{"formula": "Sr2Ag2C12Se3", "sg": "P3", "xc": "r2SCAN+rVV10", "bulk elastic modulus [GPa]": 94}